Computed values

DFT (PBEsol) predicts that neutral carbon at an interstitial site (C_i) in FeGe2 (#136) (24-atom simulation cell) (remark: doubtful: the moment doesn't fit the electron count, so bands are partly filled on this k-mesh) has an optical reflectance for 589 nm light of 45.06 %, a n(589 nm) of 4.527, an absorption index k at 589 nm of 1.553, a n(193 nm) of 1.181 and an absorption index k at 193 nm of 2.533.
DFT (PBEsol) predicts that a substitutional zinc impurity at the aluminum site (Zn_Al) (site 2 of 3) in Al5GaSb6 (#25) (1 in every 10 substituted) has an optical reflectance for 589 nm light of 41.38 %, a n(589 nm) of 4.448, an absorption index k at 589 nm of 0.818, a n(193 nm) of 0.758 and an absorption index k at 193 nm of 2.128.